Calculated properties

[HSE06] monoclinic HfO2 (P21/c), C on O's site next to Ta on Hf's site, charge 0, spin 1/2, on the O site with 4 Hf at a mean 2.20 Å, about C1 symmetry, nucleus: O with 3 Hf at 2.13 to 2.29 Å and 1 Ta at 2.26 Å, 2.62 Å from the atom with the most spin (remark: this charge is never the stable one): p-projected spin magnetization within the atom's PAW sphere = 0.022 electrons
[HSE06] α-Al2O3 (R-3c), C on O's site next to Y on Al's site, charge +3, spin 1/2, about C1 symmetry, nucleus: O with 3 Al at 1.81 to 1.92 Å and 1 Y at 2.48 Å, 2.6 Å from the atom with the most spin: p-projected spin magnetization within the atom's PAW sphere = 0.016 electrons